First-principles data

| compound | case | theory | remark | (+1/0) charge transition level above the VBM of 4H-SiC [eV] | energy of the 4H-SiC CBM above the +1/0 transition level [eV] | E(+1/0) − EV, with EV of amorphous SiO₂ [eV] | trap depth below the conduction band of amorphous SiO₂, +1/0 transition [eV] |
|---|---|---|---|---|---|---|---|
| Si on C's site near the interface of SiO2 on 4H-SiC(11-20) | 6.8 Å into the 4H-SiC from interface 2, at a site bonded to 4 Si | HSE06 hybrid DFT | one site in one model; this method missed its lab check | 0.26 | 2.87 | 2.40 | 5.07 |